Simulation summary

Crystal, Symmetry, Case, Method, Remark, Mean atomic volume [Å3/atom]
Mg5SrP4, "P-3m1, #164", -, SOGGA, -, 20.8
tribromofluoromethane (CBr3F), "Pnma, #62", pressure: 1.5 GPa, r2SCAN+D3(BJ), -, 23.2
GaZnCu2Te4, "Ama2, #40", -, MACE-MPA-0 (machine-learned potential), -, 28.2
Ge2AsP, Amm2, -, PBEsol, -, 18.8
TiMoS2Se2, P3m1, -1.5% uniaxial strain along [11-20], GFN1-xTB (tight binding), doubtful: it relaxed to a cell whose proportions differ from the given one's by over 8%, 18.4
PtGeS, "Pca2_1, #29", -, MACE-MPA-0 (machine-learned potential), -, 17.5
TaRhCo2, P4/mmm, -, PET-OMat-S (machine-learned potential), -, 13.0
Nb4TiC4, "I4/m, #87", uniaxially strained by -2% along [110], PET-MAD-S 1.6 (machine-learned potential), -, 12.1
TaLaSrBaO6, "Cm, #8", uniaxially strained by +1.5% along [001], PBEsol, -, 15.5
SnMnS4, "P2/m, #10", FM spin arrangement, r2SCAN+rVV10, -, 20.6
PdCuMg4Ge2, "P-6m2, #187", uniaxially strained by +1% along [1-100], PBEsol, -, 17.6
YAgF4, "P4/mmm, #123", -, r2SCAN, -, 14.2